Calculated properties

We ran transition-state theory with Eckart tunneling on r2SCAN-D4//ωB97X-D3(BJ) on the gas-phase abstraction pathway from SiH2Cl2 + SiH3 to SiH2Cl + SiH3Cl and found that its log10 of the bimolecular rate constant in cm³/(molecule·s) at 100 °C (high-pressure limit) is -22.2, its log10 of the bimolecular rate constant in cm³/(molecule·s) at 200 °C (high-pressure limit) is -20.3, its log10 of the bimolecular rate constant in cm³/(molecule·s) at 300 °C (high-pressure limit) is -19.0 and its log10 of the bimolecular rate constant in cm³/(molecule·s) at 400 °C (high-pressure limit) is -18.1.

When H + Pt(CH3)2(CO)2 → H2 + Pt(CH2)(CH3)(CO)2 (abstraction, gas phase) is calculated with transition-state theory with Eckart tunneling on r2SCAN-D4//ωB97X-D3(BJ) (remark: not checked against measurements), the log10 of the bimolecular rate constant in cm³/(molecule·s) at 100 °C (high-pressure limit) is -11.0, the log10 of the bimolecular rate constant in cm³/(molecule·s) at 200 °C (high-pressure limit) is -10.9, the log10 of the bimolecular rate constant in cm³/(molecule·s) at 300 °C (high-pressure limit) is -10.8 and the log10 of the bimolecular rate constant in cm³/(molecule·s) at 400 °C (high-pressure limit) is -10.8.

When the vapor-phase conversion of W(CO)5 into W(SiH2Cl)Cl(CO)5 via SiH2Cl2 oxidative addition is calculated with transition-state theory with Eckart tunneling on ωB97M-V//ωB97X-D3(BJ) (ωB97X-V for some structures) (remark: this method missed its lab check on rates; overstated, as the saddle lies below the reactants; may be far slower at low pressure), the log10 of the bimolecular rate constant in cm³/(molecule·s) at 100 °C (high-pressure limit) is -14.5, the log10 of the bimolecular rate constant in cm³/(molecule·s) at 200 °C (high-pressure limit) is -14.6, the log10 of the bimolecular rate constant in cm³/(molecule·s) at 300 °C (high-pressure limit) is -14.6 and the log10 of the bimolecular rate constant in cm³/(molecule·s) at 400 °C (high-pressure limit) is -14.6.

We ran transition-state theory with Eckart tunneling on CCSD(T)//ωB97X-D3(BJ) on the gas-phase abstraction pathway from SiH3CH3 + OH to SiH3CH2 + H2O (remark: this method's rates of abstraction were about tenfold off measurements) and found that its log10 of the bimolecular rate constant in cm³/(molecule·s) at 100 °C (high-pressure limit) is -13.2, its log10 of the bimolecular rate constant in cm³/(molecule·s) at 200 °C (high-pressure limit) is -12.9, its log10 of the bimolecular rate constant in cm³/(molecule·s) at 300 °C (high-pressure limit) is -12.6 and its log10 of the bimolecular rate constant in cm³/(molecule·s) at 400 °C (high-pressure limit) is -12.4.

When the gas-phase insertion Pt(MeCp)(CH3)3 + SiCl2 → Pt(SiCl2CH3)(MeCp)(CH3)2 is calculated with transition-state theory with Eckart tunneling on ωB97M-V//ωB97X-D3(BJ) (remark: this method missed its lab check on rates; may be far slower at low pressure), the log10 of the bimolecular rate constant in cm³/(molecule·s) at 100 °C (high-pressure limit) is -31.3, the log10 of the bimolecular rate constant in cm³/(molecule·s) at 200 °C (high-pressure limit) is -28.1, the log10 of the bimolecular rate constant in cm³/(molecule·s) at 300 °C (high-pressure limit) is -26.0 and the log10 of the bimolecular rate constant in cm³/(molecule·s) at 400 °C (high-pressure limit) is -24.4.

When the gas-phase reaction Mo(cyclo[CH2CHCHCHCHCHCH])(CO)2 + Si(OH)(NH2)3 → MoH(cyclo[CH2CHCHCHCHCHCH])(OSi(NH2)3)(CO)2 (second reactant: a molecular model of a silanol on nitride; surface modeled: silicon nitride) is calculated with transition-state theory with Eckart tunneling on PW6B95-D3(BJ)//ωB97X-D3(BJ) (remark: not checked against measurements), the log10 of the bimolecular rate constant in cm³/(molecule·s) at 100 °C (high-pressure limit) is -17.7, the log10 of the bimolecular rate constant in cm³/(molecule·s) at 200 °C (high-pressure limit) is -17.5, the log10 of the bimolecular rate constant in cm³/(molecule·s) at 300 °C (high-pressure limit) is -17.3 and the log10 of the bimolecular rate constant in cm³/(molecule·s) at 400 °C (high-pressure limit) is -17.2.

We ran transition-state theory with Eckart tunneling on r2SCAN-D4//ωB97X-D3(BJ) on the gas-phase addition WOCl4 + HCl → W(OH)Cl5 (remark: not checked against measurements; may be far slower at low pressure) and found that its log10 of the bimolecular rate constant in cm³/(molecule·s) at 100 °C (high-pressure limit) is -22.5, its log10 of the bimolecular rate constant in cm³/(molecule·s) at 200 °C (high-pressure limit) is -20.7, its log10 of the bimolecular rate constant in cm³/(molecule·s) at 300 °C (high-pressure limit) is -19.4 and its log10 of the bimolecular rate constant in cm³/(molecule·s) at 400 °C (high-pressure limit) is -18.4.

When the gas-phase silylation MoOCl4 + SiHCl3 → MoO(SiCl3)Cl3 + HCl is calculated with transition-state theory with Eckart tunneling on ωB97M-V//ωB97X-D3(BJ) (ωB97X-V for some structures) (remark: not checked against measurements), the log10 of the bimolecular rate constant in cm³/(molecule·s) at 100 °C (high-pressure limit) is -34.8, the log10 of the bimolecular rate constant in cm³/(molecule·s) at 200 °C (high-pressure limit) is -30.6, the log10 of the bimolecular rate constant in cm³/(molecule·s) at 300 °C (high-pressure limit) is -27.9 and the log10 of the bimolecular rate constant in cm³/(molecule·s) at 400 °C (high-pressure limit) is -25.9.

We ran transition-state theory with Eckart tunneling on PBE0-D3(BJ)//ωB97X-D3(BJ) on the gas-phase ligand exchange SiCl4 + Al(N(CH3)2)3 → SiCl3N(CH3)2 + Al(N(CH3)2)2Cl (remark: not checked against measurements) and found that its log10 of the bimolecular rate constant in cm³/(molecule·s) at 100 °C (high-pressure limit) is -16.7, its log10 of the bimolecular rate constant in cm³/(molecule·s) at 200 °C (high-pressure limit) is -16.4, its log10 of the bimolecular rate constant in cm³/(molecule·s) at 300 °C (high-pressure limit) is -16.2 and its log10 of the bimolecular rate constant in cm³/(molecule·s) at 400 °C (high-pressure limit) is -16.0.

We ran transition-state theory with Eckart tunneling on PW6B95-D3(BJ)//ωB97X-D3(BJ) on the gas-phase ligand exchange Ru(C2H5)Cp(CO)2 + BH3 → RuHCp(CO)2 + BH2CH2CH3 (remark: not checked against measurements; part of the path wasn't followed, so the barrier may be higher) and found that its log10 of the bimolecular rate constant in cm³/(molecule·s) at 100 °C (high-pressure limit) is -23.5, its log10 of the bimolecular rate constant in cm³/(molecule·s) at 200 °C (high-pressure limit) is -21.4, its log10 of the bimolecular rate constant in cm³/(molecule·s) at 300 °C (high-pressure limit) is -20.0 and its log10 of the bimolecular rate constant in cm³/(molecule·s) at 400 °C (high-pressure limit) is -19.0.

We ran transition-state theory with Eckart tunneling on PBE0-D3(BJ)//ωB97X-D3(BJ) on the gas-phase reaction Ru(C2H5)Cp(CO)2 + SiCl(OSiH3)3 → RuCpCl(CO)2 + Si(OSiH3)3(CH2CH3) (second reactant: a molecular model of a chloride; surface modeled: silica) (remark: not checked against measurements) and found that its log10 of the bimolecular rate constant in cm³/(molecule·s) at 100 °C (high-pressure limit) is -41.0, its log10 of the bimolecular rate constant in cm³/(molecule·s) at 200 °C (high-pressure limit) is -36.1, its log10 of the bimolecular rate constant in cm³/(molecule·s) at 300 °C (high-pressure limit) is -32.9 and its log10 of the bimolecular rate constant in cm³/(molecule·s) at 400 °C (high-pressure limit) is -30.6.

When the reaction IrH(CO)4(g) + SiH4(g) → Ir(SiH3)(CO)4(g) + H2(g) is calculated with transition-state theory with Eckart tunneling on PW6B95-D3(BJ)//ωB97X-D3(BJ) (remark: not checked against measurements), the log10 of the bimolecular rate constant in cm³/(molecule·s) at 100 °C (high-pressure limit) is -45.1, the log10 of the bimolecular rate constant in cm³/(molecule·s) at 200 °C (high-pressure limit) is -38.4, the log10 of the bimolecular rate constant in cm³/(molecule·s) at 300 °C (high-pressure limit) is -34.0 and the log10 of the bimolecular rate constant in cm³/(molecule·s) at 400 °C (high-pressure limit) is -30.8.

When the gas-phase reaction CoCp(CO) + Si(CH3)(OSiH3)3 → Co(Si(OSiH3)3)(CH3)Cp(CO) (second reactant: a molecular model of a methyl; surface modeled: a low-k organosilicate) is calculated with transition-state theory with Eckart tunneling on r2SCAN-D4//ωB97X-D3(BJ) (remark: not checked against measurements; another of the model's groups binds in the highest saddle, which may lie too low; needs a change of spin, so may be far slower; a path in another spin may be far faster), the log10 k_HPL (singlet pathway, T = 100 °C, k in cm³/molecule/s) is -21.6, the log10 k_HPL (singlet pathway, T = 200 °C, k in cm³/molecule/s) is -20.8, the log10 k_HPL (singlet pathway, T = 300 °C, k in cm³/molecule/s) is -20.2 and the log10 k_HPL (singlet pathway, T = 400 °C, k in cm³/molecule/s) is -19.8.

We ran transition-state theory with Eckart tunneling on r2SCAN-D4//ωB97X-D3(BJ) on the gas-phase reaction Rh(CH2CHCH2)3 + CH3OH → Rh(CH2CHCH2)2(CH3O) + CH3CHCH2 (remark: the same calculation in ωB97M-V missed its lab check on rates) and found that its log10 of the bimolecular rate constant in cm³/(molecule·s) at 100 °C (high-pressure limit) is -19.5, its log10 of the bimolecular rate constant in cm³/(molecule·s) at 200 °C (high-pressure limit) is -18.5, its log10 of the bimolecular rate constant in cm³/(molecule·s) at 300 °C (high-pressure limit) is -17.9 and its log10 of the bimolecular rate constant in cm³/(molecule·s) at 400 °C (high-pressure limit) is -17.4.

We ran transition-state theory with Eckart tunneling on PW6B95-D3(BJ)//ωB97X-D3(BJ) on the gas-phase reaction RuO4 + SiH3NHSiH3 → RuO3(N(SiH3)2)(OH) (second reactant: a molecular model of an imide bridge; surface modeled: silicon nitride) (remark: not checked against measurements; spin-contaminated; part of the path wasn't followed, so the barrier may be higher) and found that its log10 of the bimolecular rate constant in cm³/(molecule·s) at 100 °C (high-pressure limit) is -32.4, its log10 of the bimolecular rate constant in cm³/(molecule·s) at 200 °C (high-pressure limit) is -28.7, its log10 of the bimolecular rate constant in cm³/(molecule·s) at 300 °C (high-pressure limit) is -26.2 and its log10 of the bimolecular rate constant in cm³/(molecule·s) at 400 °C (high-pressure limit) is -24.4.

We ran transition-state theory with Eckart tunneling on r2SCAN-D4//ωB97X-D3(BJ) on the gas-phase abstraction Ir(acac)(CO)2 + OH → Ir(CH3C(O)CHC(CH2)O)(CO)2 + H2O (acac: acetylacetonate) (remark: not checked against measurements) and found that its log10 of the bimolecular rate constant in cm³/(molecule·s) at 100 °C (high-pressure limit) is -9.6, its log10 of the bimolecular rate constant in cm³/(molecule·s) at 200 °C (high-pressure limit) is -10.0, its log10 of the bimolecular rate constant in cm³/(molecule·s) at 300 °C (high-pressure limit) is -10.4 and its log10 of the bimolecular rate constant in cm³/(molecule·s) at 400 °C (high-pressure limit) is -10.7.

We ran transition-state theory with Eckart tunneling on r2SCAN-D4//ωB97X-D3(BJ) on the gas-phase silylation CuCl + SiHCl3 → Cu(SiCl3) + HCl (remark: not checked against measurements) and found that its log10 of the bimolecular rate constant in cm³/(molecule·s) at 100 °C (high-pressure limit) is -23.0, its log10 of the bimolecular rate constant in cm³/(molecule·s) at 200 °C (high-pressure limit) is -20.9, its log10 of the bimolecular rate constant in cm³/(molecule·s) at 300 °C (high-pressure limit) is -19.4 and its log10 of the bimolecular rate constant in cm³/(molecule·s) at 400 °C (high-pressure limit) is -18.4.

We ran transition-state theory with Eckart tunneling on ωB97M-V//ωB97X-D3(BJ) on the gas-phase reaction HfCl4 + Si(OH)(OSiH3)3 → Hf(OH)Cl3 + SiCl(OSiH3)3 (second reactant: a molecular model of a lone silanol; surface modeled: silica) (remark: not checked against measurements; another of the model's groups binds in the highest saddle, which may lie too low; overstated, as the saddle lies below the reactants) and found that its log10 of the bimolecular rate constant in cm³/(molecule·s) at 100 °C (high-pressure limit) is -18.9, its log10 of the bimolecular rate constant in cm³/(molecule·s) at 200 °C (high-pressure limit) is -18.5, its log10 of the bimolecular rate constant in cm³/(molecule·s) at 300 °C (high-pressure limit) is -18.2 and its log10 of the bimolecular rate constant in cm³/(molecule·s) at 400 °C (high-pressure limit) is -18.0.

When the gas-phase protolysis TiBr4 + H2O2 → Ti(OOH)Br3 + HBr is calculated with transition-state theory with Eckart tunneling on PW6B95-D3(BJ)//ωB97X-D3(BJ) (remark: the same calculation in ωB97M-V missed its lab check on rates), the log10 of the bimolecular rate constant in cm³/(molecule·s) at 100 °C (high-pressure limit) is -17.3, the log10 of the bimolecular rate constant in cm³/(molecule·s) at 200 °C (high-pressure limit) is -16.7, the log10 of the bimolecular rate constant in cm³/(molecule·s) at 300 °C (high-pressure limit) is -16.2 and the log10 of the bimolecular rate constant in cm³/(molecule·s) at 400 °C (high-pressure limit) is -15.9.

We ran transition-state theory with Eckart tunneling on r2SCAN-D4//ωB97X-D3(BJ) on the gas-phase silylation ScCp3 + SiH4 → Sc(SiH3)Cp2 + CpH (remark: not checked against measurements) and found that its log10 of the bimolecular rate constant in cm³/(molecule·s) at 100 °C (high-pressure limit) is -24.4, its log10 of the bimolecular rate constant in cm³/(molecule·s) at 200 °C (high-pressure limit) is -22.0, its log10 of the bimolecular rate constant in cm³/(molecule·s) at 300 °C (high-pressure limit) is -20.4 and its log10 of the bimolecular rate constant in cm³/(molecule·s) at 400 °C (high-pressure limit) is -19.3.

When the homogeneous gas reaction in which NbBr5 and AlH3 swap ligands to yield NbHBr4 and AlH2Br is calculated with transition-state theory with Eckart tunneling on CCSD(T)//ωB97X-D3(BJ) (remark: not checked against measurements; in ωB97M-V at 300 °C it's limited by collisions, so only an upper bound; overstated, as the saddle lies below the reactants; its basis overbinds saddles with such heavy atoms, so the barrier is probably too low), the log10 of the bimolecular rate constant in cm³/(molecule·s) at 100 °C (high-pressure limit) is -9.4, the log10 of the bimolecular rate constant in cm³/(molecule·s) at 200 °C (high-pressure limit) is -9.3, the log10 of the bimolecular rate constant in cm³/(molecule·s) at 300 °C (high-pressure limit) is -9.3 and the log10 of the bimolecular rate constant in cm³/(molecule·s) at 400 °C (high-pressure limit) is -9.3.

We ran transition-state theory with Eckart tunneling on PW6B95-D3(BJ)//ωB97X-D3(BJ) on the gas-phase abstraction Ru(EtCp)2 + OH → Ru(cyclo[C(CH2CH2)CHCHCHCH])(EtCp) + H2O (remark: not checked against measurements) and found that its log10 of the bimolecular rate constant in cm³/(molecule·s) at 100 °C (high-pressure limit) is -11.4, its log10 of the bimolecular rate constant in cm³/(molecule·s) at 200 °C (high-pressure limit) is -11.8, its log10 of the bimolecular rate constant in cm³/(molecule·s) at 300 °C (high-pressure limit) is -12.0 and its log10 of the bimolecular rate constant in cm³/(molecule·s) at 400 °C (high-pressure limit) is -12.1.

When the homogeneous gas reaction SnCl4 + SiCl2 → Sn(SiCl3)Cl3 (bond insertion) is calculated with transition-state theory with Eckart tunneling on ωB97M-V//ωB97X-D3(BJ) (remark: this method missed its lab check on rates; overstated, as the saddle lies below the reactants; may be far slower at low pressure), the log10 of the bimolecular rate constant in cm³/(molecule·s) at 100 °C (high-pressure limit) is -15.2, the log10 of the bimolecular rate constant in cm³/(molecule·s) at 200 °C (high-pressure limit) is -15.1, the log10 of the bimolecular rate constant in cm³/(molecule·s) at 300 °C (high-pressure limit) is -15.0 and the log10 of the bimolecular rate constant in cm³/(molecule·s) at 400 °C (high-pressure limit) is -14.9.

When the gas-phase reaction SiCl(CH3)3 + SiF(OH)(OSiH3)2 → Si(CH3)3(OSiF(OSiH3)2) + HCl (second reactant: a molecular model of a silanol beside a fluoride; surface modeled: silica) is calculated with transition-state theory with Eckart tunneling on PW6B95-D3(BJ)//ωB97X-D3(BJ) (remark: not checked against measurements), the log10 of the bimolecular rate constant in cm³/(molecule·s) at 100 °C (high-pressure limit) is -31.5, the log10 of the bimolecular rate constant in cm³/(molecule·s) at 200 °C (high-pressure limit) is -28.4, the log10 of the bimolecular rate constant in cm³/(molecule·s) at 300 °C (high-pressure limit) is -26.3 and the log10 of the bimolecular rate constant in cm³/(molecule·s) at 400 °C (high-pressure limit) is -24.9.

We ran transition-state theory with Eckart tunneling on PW6B95-D3(BJ)//ωB97X-D3(BJ) on the reaction SiH3N(CH3)2(g) + SiHCl3(g) → CH3N(CH3)SiH2SiCl3(g) + H2(g) (remark: not checked against measurements) and found that its log10 of the bimolecular rate constant in cm³/(molecule·s) at 100 °C (high-pressure limit) is -43.2, its log10 of the bimolecular rate constant in cm³/(molecule·s) at 200 °C (high-pressure limit) is -37.4, its log10 of the bimolecular rate constant in cm³/(molecule·s) at 300 °C (high-pressure limit) is -33.6 and its log10 of the bimolecular rate constant in cm³/(molecule·s) at 400 °C (high-pressure limit) is -30.9.

When the reaction SiH2Cl2(g) + SiHCl3(g) → SiHCl2SiCl3(g) + H2(g) is calculated with transition-state theory with Eckart tunneling on ωB97M-V//ωB97X-D3(BJ) (remark: not checked against measurements), the log10 of the bimolecular rate constant in cm³/(molecule·s) at 100 °C (high-pressure limit) is -53.2, the log10 of the bimolecular rate constant in cm³/(molecule·s) at 200 °C (high-pressure limit) is -45.0, the log10 of the bimolecular rate constant in cm³/(molecule·s) at 300 °C (high-pressure limit) is -39.7 and the log10 of the bimolecular rate constant in cm³/(molecule·s) at 400 °C (high-pressure limit) is -35.8.

When the gas-phase ligand exchange Ru(C2H5)Cp(CO)2 + SiCl4 → RuCpCl(CO)2 + SiCl3CH2CH3 is calculated with transition-state theory with Eckart tunneling on r2SCAN-D4//ωB97X-D3(BJ) (remark: not checked against measurements; part of the path wasn't followed, so the barrier may be higher), the log10 of the bimolecular rate constant in cm³/(molecule·s) at 100 °C (high-pressure limit) is -36.7, the log10 of the bimolecular rate constant in cm³/(molecule·s) at 200 °C (high-pressure limit) is -32.2, the log10 of the bimolecular rate constant in cm³/(molecule·s) at 300 °C (high-pressure limit) is -29.3 and the log10 of the bimolecular rate constant in cm³/(molecule·s) at 400 °C (high-pressure limit) is -27.2.

We ran transition-state theory with Eckart tunneling on ωB97M-V//ωB97X-D3(BJ) on the gas-phase protolysis Mo(N(CH3)2)4 + HCl → Mo(N(CH3)2)3Cl + HN(CH3)2 (remark: this method missed its lab check on rates; overstated, as the saddle lies below the reactants) and found that its log10 of the bimolecular rate constant in cm³/(molecule·s) at 100 °C (high-pressure limit) is -11.0, its log10 of the bimolecular rate constant in cm³/(molecule·s) at 200 °C (high-pressure limit) is -11.1, its log10 of the bimolecular rate constant in cm³/(molecule·s) at 300 °C (high-pressure limit) is -11.2 and its log10 of the bimolecular rate constant in cm³/(molecule·s) at 400 °C (high-pressure limit) is -11.3.

When the homogeneous gas reaction SiH2I2 + SiCl2 → SiH2ISiCl2I (bond insertion) is calculated with transition-state theory with Eckart tunneling on r2SCAN-D4//ωB97X-D3(BJ) (remark: the same calculation in ωB97M-V missed its lab check on rates; may be far slower at low pressure), the log10 of the bimolecular rate constant in cm³/(molecule·s) at 100 °C (high-pressure limit) is -16.8, the log10 of the bimolecular rate constant in cm³/(molecule·s) at 200 °C (high-pressure limit) is -16.5, the log10 of the bimolecular rate constant in cm³/(molecule·s) at 300 °C (high-pressure limit) is -16.2 and the log10 of the bimolecular rate constant in cm³/(molecule·s) at 400 °C (high-pressure limit) is -16.0.

We ran transition-state theory with Eckart tunneling on CCSD(T)//ωB97X-D3(BJ) on the reaction TiF4(g) + SiH4(g) → Ti(SiH3)F3(g) + HF(g) (remark: not checked against measurements; its basis overbinds saddles with such heavy atoms, so the barrier is probably too low) and found that its log10 of the bimolecular rate constant in cm³/(molecule·s) at 100 °C (high-pressure limit) is -41.9, its log10 of the bimolecular rate constant in cm³/(molecule·s) at 200 °C (high-pressure limit) is -35.6, its log10 of the bimolecular rate constant in cm³/(molecule·s) at 300 °C (high-pressure limit) is -31.5 and its log10 of the bimolecular rate constant in cm³/(molecule·s) at 400 °C (high-pressure limit) is -28.5.

We ran transition-state theory with Eckart tunneling on ωB97M-V//ωB97X-D3(BJ) on the gas-phase reaction HfCp2Cl2 + Si(NH2)4 → Hf(NHSi(NH2)3)CpCl2 + CpH (second reactant: a molecular model of an amino group; surface modeled: silicon nitride) (remark: not checked against measurements; another of the model's groups binds in the highest saddle, which may lie too low) and found that its log10 of the bimolecular rate constant in cm³/(molecule·s) at 100 °C (high-pressure limit) is -26.3, its log10 of the bimolecular rate constant in cm³/(molecule·s) at 200 °C (high-pressure limit) is -24.3, its log10 of the bimolecular rate constant in cm³/(molecule·s) at 300 °C (high-pressure limit) is -22.9 and its log10 of the bimolecular rate constant in cm³/(molecule·s) at 400 °C (high-pressure limit) is -21.9.

We ran transition-state theory with Eckart tunneling on ωB97M-V//ωB97X-D3(BJ) on the gas-phase reaction Al(CH3CH(CH3)O)(CH3)2 + Si(OH)(OSiH3)3 → Al(CH3CH(CH3)O)(CH3)(OH) + Si(CH3)(OSiH3)3 (second reactant: a molecular model of a lone silanol; surface modeled: silica) (remark: not checked against measurements) and found that its log10 of the bimolecular rate constant in cm³/(molecule·s) at 100 °C (high-pressure limit) is -22.8, its log10 of the bimolecular rate constant in cm³/(molecule·s) at 200 °C (high-pressure limit) is -22.0, its log10 of the bimolecular rate constant in cm³/(molecule·s) at 300 °C (high-pressure limit) is -21.4 and its log10 of the bimolecular rate constant in cm³/(molecule·s) at 400 °C (high-pressure limit) is -21.0.